r2SCAN meta-GGA gives Li$_{3}$Pd$_{4}$Sb (114) [I4/mmm, #139] a γ$_{surf}$ of 1.0 J/m^2.
r2SCAN+rVV10 predicts that ordered CdTe$_{0.5}$S$_{0.5}$ [P3m1, #156] has a volume of 30 Å3/atom.
HSE06 hybrid DFT predicts that K3InP2 [Ibam] has an E$_{f}$ of -0.4 eV/atom.
MPB, on r2SCAN with the gap of HSE06 predicts that rutile SnO2 [P42/mnm] has a shortest wavelength with anomalous dispersion in a waveguide of 601 nm.
r2SCAN meta-GGA predicts that NbPS [Immm] has a logarithmic average phonon frequency ω$_{log}$ in r2SCAN of 19.5 meV, a London magnetic penetration depth of the defect-free crystal from r2SCAN of 91 nm, a ξ$_{0}$ (clean limit, r2SCAN) of 80 nm, a Fermi-surface variation of the superconducting energy gap Δ calculated with r2SCAN of 131 % and a λ⟨ω²⟩ (r2SCAN) of 388 meV².
HSE06 hybrid DFT predicts that KAs [P2$_{1}$2$_{1}$2$_{1}$, #19] has an E$_{f}$ of -0.5 eV/atom. Experiment gives it a formation enthalpy of -102.9 kJ/mol (298 K).
r2SCAN meta-GGA predicts that the (01-13) surface of PdTe5 [P-3m1] has a γ$_{surf}$ of 0.2 J/m^2.
fully quasi-harmonic phonons in HSE06 (with r2SCAN's k-mesh correction) gives ordered Mg$_{0.5}$Hg$_{0.5}$Te [R3m, #160] an α$_{V}$/3 (300 K, full QHA, HSE06) of 7.1 ppm/°C.
r2SCAN+rVV10 predicts that Pr$_{3}$O$_{4}$Br [Cmcm, #63] has a density ρ of 5.84 g cm⁻³ and an energy relative to the most stable decomposition products of 10 meV per atom.
r2SCAN meta-GGA predicts that CrHf4N5 [R-3m] has an E$_{f}$ of -1.6 eV/atom.
Boltzmann equation in r2SCAN, with U's mass set to 183.8 predicts that Sr$_{2}$ZnUO$_{6}$ [P2$_{1}$/c, #14] (temperature: 300, mass of: U, mass: 183.8) has a coherence fraction κ$_{C}$/(κ$_{P}$ + κ$_{C}$) at 300 K from r2SCAN BTE calculations with one element's mass modified of 21.05 %, a Γ$_{4ph}$/Γ$_{total}$ of heat-carrying phonons at 300 K (r2SCAN, BTE, mass of one element changed) of 8.8 %, a phonon MFP at 50% κ$_{L}$ accumulation at 300 K from the r2SCAN BTE with the atomic mass of one element modified of 9.4 nm, a BTE-calculated LTC along the a axis at 300 K using r2SCAN with one element assigned a different mass of 2.65 W/m-K, a κ$_{l}$,b (300 K, BTE, r2SCAN, mass substitution on one element) of 2.44 W/m-K and a κ$_{ph}$ ∥ c (300 K, phonon BTE, DFT-r2SCAN, modified mass for one element) of 2.73 W/m-K.
r2SCANh predicts that MgBeTe2 [I-42d] has a computed energy gap of 3.0 eV.
Boltzmann equation in r2SCAN+U, with La's mass set to 69.7 predicts that LaCrTeO$_{6}$ [P$\bar{3}$1c, #163] (temperature: 300, mass of: La, mass: 69.7) has a mean relative phonon linewidth at 300 K (BTE, r2SCAN+U, one element's mass changed) of 1.04 %, a relative coherence contribution to the lattice thermal conductivity at 300 K (BTE, r2SCAN+U, mass of one element modified) of 4.02 %, a relative contribution of four-phonon processes to the scattering of heat-carrying modes at 300 K, from the r²SCAN+U Boltzmann transport equation with the atomic mass of one element modified of 3.0 % and a κ-weighted median phonon MFP at 300 K with mass substitution on one element (Boltzmann transport, r2SCAN with Hubbard U) of 26.8 nm.
PBE0 predicts that AlTa$_{2}$O$_{6}$ [P4$_{2}$/mnm, #136] has a maximum on-site magnetic moment of 0.19 Bohr magnetons, a volume magnetization μ$_{0M}$ of 0.00 T and an energy change from FM to the most stable non-FM ordering of -7 meV per magnetic atom.
r2SCAN+U predicts that Cu$_{2}$NiTeO$_{6}$ [I2$_{1}$2$_{1}$2$_{1}$, #24] has an average sound velocity v$_{m}$ of 3.63 km s⁻¹, a longitudinal sound velocity along the fastest direction of 6.74 km s⁻¹, a slowest speed of sound in any crystal direction of 2.83 km s⁻¹, a longitudinal acoustic impedance of the polycrystalline aggregate of 39.9 MRayl and a minimum lattice thermal conductivity at 300 K (Cahill model) of 1.21 W/m-K.
r2SCAN's bands fitted to HSE06's (with spin-orbit coupling) gives Cu2Ga2TeSe3 [C2] an E$_{CBM}$ − E$_{VBM}$ of the bands used (HSE06+SOC) of 1.22 eV.
Boltzmann equation in r2SCAN+rVV10 predicts that GeTeSe [P21/m] (remark: without scattering by electrons) has a κ$_{L}$,max/κ$_{L}$,min at 300 K (r2SCAN, BTE) of 4.57, a lattice thermal conductivity along the least conductive direction at 300 K (dispersion-corrected r2SCAN) of 0.638 W/m-K and a κ$_{l}$,avg (300 K, phonon BTE, r2SCAN) of 1.55 W/m-K.
r2SCAN meta-GGA predicts that digallium tritelluride [Cc, #9] has a hydrostatic charge constant (d$_{h}$) of 2.01 pC/N, a maximum shear piezoelectric coefficient of 7.1 pC/N and a maximum thickness-shear mode (TSM) coupling k² of 0.5 %.
r2SCAN meta-GGA predicts that the (110) surface of Mn3As [Cmcm] has a vacuum work function of 4.1 eV.
G0W0@r2SCAN gives KNb$_{2}$S$_{4}$ [Imm2, #44] a quasiparticle band narrowing at the Fermi energy (G₀W₀ on top of r²SCAN) of -2 %, an occupied bandwidth from G₀W₀ on top of r²SCAN of 0.57 eV and a quasiparticle renormalization factor Z at E$_{F}$ from G₀W₀ on top of r²SCAN of 0.595.
HSE06 hybrid DFT gives ZrTe$_{4}$ [P2$_{1}$/m, #11] a computed energy gap of 0.6 eV.
a photodiode's simulation (drift-diffusion, with G0W0's gap and AMSET on r2SCAN's bands) gives alpha-boron suboxide (wavelength: 248, thickness: 2000, diameter: 50, bias: 3, gap: G0W0, bands: semilocal) a bandwidth (BW) as a photodiode of 35.65 GHz, a QE (λ = 248 nm) of 56 %, a η × f$_{3dB}$ of 19.79 GHz and a saturation current density J$_{sat}$ of 3297.4 A/cm².
r2SCAN meta-GGA predicts that Zr$_{8}$O$_{2}$N$_{3}$ [C2/m, #12] has a density ρ of 6.92 g cm⁻³, an energy relative to the most stable decomposition products of 49 meV per atom, a cohesive energy (E$_{coh}$) of 6.84 eV/atom and a total density of states (TDOS) at E$_{F}$ of 0.47 per eV per atom.
r2SCANh gives Li$_{2}$Nb$_{4}$O$_{11}$ [C2/c, #15] a volume of 12 Å3/atom.